Calculated properties

r²SCAN predicts that orthorhombic Gd2ICl5 (1 0 4) (Amm2) has a surface energy of 0.07 J/m².